First-principles data

Formula	Case	Functional	Remark	Result
amorphous SiO₂ with 4.1 OH/nm²	reaction [C4H10O2Si]H* + MoCl5 → [C4H10O2Si]MoCl4* + HCl at a full inhibitor layer of butyltrihydroxysilane (bound by Si(nBu)(OH)3 + H* → SiC4H11O2* + H2O; 2.8 per nm²), less one molecule per cell,, 10 Pa gas pressure, 1.45 nm² cell	transition-state theory on r²SCAN+rVV10	not checked against measurements; an unconfirmed saddle; one patch of a glass that a learned potential made; the slab has a lower form; with estimated vibrations	Arrhenius activation energy referenced to the adsorbed state at 400 °C 1.14 eV; log10 of the prefactor of the reaction from the adsorbed state in s⁻¹ at 400 °C 14.6; log10 of the rate constant from the adsorbed state in s⁻¹ at 400 °C 6.0; lg of the reactive collision probability at the surface at 400 °C -2.4
Al-terminated θ-CuAl2(110) with 16.0 O atoms per nm², deposited at random and annealed	mean of 2 samples, cut with its top layer 1.35 Å above the next (Al) layer, termination variant 1, 163 Å² surface cell	LAK + Boltzmann transport	the same calculation in r2SCAN missed its lab check on pure metals	diffusivity of surface scattering, 1 - p (0 if perfectly specular) 0.713; resistivity size-effect coefficient per surface, Δρ × t, thick-film limit, average over current directions 9.57 μΩ cm nm; excess resistivity × film thickness per surface, thick-film limit, for current flow along [001] 9.38 μΩ cm nm; excess resistivity × film thickness per surface, thick-film limit, for current flow along [1-10] 9.77 μΩ cm nm
gas-phase ion-pair formation e⁻ + InMe3(PMe3) → InMe3⁻ + PMe3⁺ + e⁻	-	B2GP-PLYP-D3(BJ)//ωB97X-D3(BJ)	not checked against measurements	thermodynamic threshold energy at 0 K 8.29 eV
dmap adsorbed on Ni/Si-terminated NiSi(111)	dmap: 1-dimethylamino-2-propoxide	rev-vdW-DF2	-	minimum adsorbate–surface O–Si distance 1.67 angstrom; minimum adsorbate–surface N–Si distance 2.23 angstrom; length of the C–C bond in the adsorbed state 1.53 angstrom; r(C–O) within the adsorbate 1.42 angstrom; d_max(C-N) within the adsorbate 1.50 angstrom